DFT results

Within DFT-r2SCAN, Li2CaPbCl6 (lithium calcium lead chloride) (R3, rhombohedral) (+3% [0001] uniaxial strain, lateral dimensions fixed) is found to have a strain energy of 1.706 meV atom⁻¹ and a uniaxial stress (+ tensile, − compressive) of 0.889 GPa. Ca2LaInS4 (calcium lanthanum indium sulfide) (P2/m, monoclinic) ((001) biaxial strain, ε = -2.4%) was studied in DFT-r2SCAN, where its strain energy equals 7.467 meV atom⁻¹ and its mean in-plane stress (negative in compression) equals -1.932 GPa. Within PET-MAD-S 1.6 (machine-learned potential), Zr6Ge2N (P-31m, trigonal) ((11-20) biaxial strain, ε = +1%) is found to have a strain energy of 2.063 meV atom⁻¹ and a mean in-plane stress (negative in compression) of 1.613 GPa. Within DFT-PBEsol, MnGa4 intermetallic (Im-3m, cubic) ((110) biaxial strain, ε = +2%) (remark: not the ground state) is found to have a strain energy of 8.674 meV atom⁻¹ and a mean in-plane stress (negative in compression) of 3.976 GPa.